Computed values

At the LDA level, PbAtI [Cm, #8] (remark: doubtful: it includes the strain energy of another functional's geometry) shows an energy relative to the composition-weighted average of PbAt₂ and PbI₂ in their P63mc forms of 0.659 meV/atom.